{"compound": "In2LaY3", "system": "(110) surface slab, t_film ≈ 9 Å, surface ∥ parent {10-10}_hex, Pb replacing the outermost In", "method": "DFT (PBEsol)", "calculated energy gap [eV]": 0.00}
{"compound": "CdS3Zn2", "space_group": "Cmc21", "method": "DFT (PBEsol)", "calculated energy gap [eV]": 1.70}
{"compound": "Hf6RuS", "space_group": "P-1", "method": "BEEF-vdW", "calculated energy gap [eV]": 0.00}
{"compound": "Ca3Zn2Ge4", "space_group": "C2/m", "method": "hybrid DFT (HSE06)", "calculated energy gap [eV]": 0.00}
{"compound": "RuTlF6", "space_group": "R-3m", "system": "(11-20) surface, 15.5 Å film", "method": "HISS", "calculated energy gap [eV]": 3.75}
{"compound": "As5HfLa4 (100)", "space_group": "I4", "system": "thickness t = 9.4 Å", "method": "DFT (r2SCAN)", "calculated energy gap [eV]": 0.00}
{"compound": "Au3Hf2 (100)", "space_group": "P4/nmm", "system": "thickness t = 7.0 Å", "method": "hybrid DFT (HSE06)", "calculated energy gap [eV]": 0.00}
{"compound": "Ga3Hf4V (101)", "space_group": "I4/mcm", "system": "thickness t = 11.6 Å", "method": "hybrid DFT (HSE06)", "calculated energy gap [eV]": 0.00}